DFT results

* Al2Ga4InN7 (Cm), neutral antisite gallium on the aluminum sublattice (site 1 of 2), 42-atom cell, from the pure elements: WC (remark: doubtful: it includes the strain energy of another functional's geometry) defect formation enthalpy ΔH_f 1.81 eV
* Ni2PtSi3 (R3m), neutral vacancy on the silicon sublattice (site 1 of 3), 24-atom cell, from the pure elements: PBEsol defect formation enthalpy ΔH_f 2.52 eV
* CN4NbZr4 (R3m), neutral vacancy on the nitrogen sublattice (site 2 of 4), 30-atom cell, from the pure elements: HSE06 (remark: doubtful: it includes the strain energy of another functional's geometry) defect formation enthalpy ΔH_f 3.24 eV
* AsOsZr (P31m), neutral antisite zirconium on the osmium sublattice, 27-atom cell, from the pure elements: MS-PBEl (remark: doubtful: it includes the strain energy of another functional's geometry) defect formation enthalpy ΔH_f 0.07 eV
* LaAu4Ga3 (P4/mmm), neutral Ga-on-Au antisite, 32-atom cell, from the pure elements: PET-OMat-S (machine-learned potential) defect formation enthalpy ΔH_f 0.17 eV
* Sc2InGaN4 (R3m), neutral N vacancy (next to 6 Sc), 32-atom cell, from the pure elements: MACE-MPA-0 (machine-learned potential) defect formation enthalpy ΔH_f 3.98 eV
* Ge2Hf2Ru (P4/mbm), neutral antisite hafnium on the ruthenium sublattice, 30-atom cell, from the pure elements: rev-vdW-DF2 (remark: doubtful: it includes the strain energy of another functional's geometry) defect formation enthalpy ΔH_f 1.91 eV
* Sr2AgGeSi2 (Fmmm), neutral O interstitial, 24-atom cell, from the pure elements: MACE-MPA-0 (machine-learned potential) defect formation enthalpy ΔH_f -3.73 eV
* AlGa2InP4 (P3m1), neutral vacancy on the gallium sublattice (site 1 of 2), 32-atom cell, from the pure elements: r²SCAN defect formation enthalpy ΔH_f 4.59 eV
* GeS7Sb4 (P-3m1), neutral germanium interstitial, 36-atom cell, from the pure elements: LDA (remark: doubtful: it includes the strain energy of another functional's geometry) defect formation enthalpy ΔH_f 1.31 eV
* GeNSr2Zn (P-1), neutral vacancy on the germanium sublattice, 30-atom cell, from the pure elements: PBEsol defect formation enthalpy ΔH_f 0.37 eV
* CoSi3Zr3 (C2/m), neutral vacancy on the zirconium sublattice (8-fold site), 42-atom cell, from the pure elements: r²SCAN defect formation enthalpy ΔH_f 3.99 eV
* Hg3S4Se2Zn3 (Cm), neutral antisite mercury on the selenium sublattice (next to 1 Hg and 3 Zn), 36-atom cell, from the pure elements: HSE06 (remark: doubtful: it includes the strain energy of another functional's geometry) defect formation enthalpy ΔH_f 3.57 eV
* BaO12Sr3Zr4 (Pm), neutral vacancy on the strontium sublattice (site 1 of 3), 40-atom cell, from the pure elements: LDA (remark: doubtful: it includes the strain energy of another functional's geometry) defect formation enthalpy ΔH_f 9.47 eV
* Ga8TeSe5S2 (Pm), neutral Te interstitial, 32-atom cell, from the pure elements: HSE06+D3(BJ) (remark: doubtful: it includes the strain energy of another functional's geometry) defect formation enthalpy ΔH_f 1.81 eV
* HfS2Se2V, neutral vacancy on the sulfur sublattice (next to 1 Hf and 2 V) in a sheet, 36-atom cell, from the pure elements: HSE06 (remark: doubtful: it includes the strain energy of another functional's geometry) defect formation enthalpy ΔH_f 0.56 eV